Calculated properties

## reaction Ru(C2H5)Cp(CO)2* → RuCp(CO)2* + C2H5* on Ru(10-15) precovered with 4.1 C2H5 per nm², surface cell area 1.69 nm²
rev-vdW-DF2 results
Ru-C distance in the transition state (breaking bond): 2.78 Å
magnitude of the transition state's imaginary frequency (rigid slab): 118 cm-1
net Bader charge on the adsorbate in the transition state: -1.13 e
zero-point correction to the forward barrier: -0.06 eV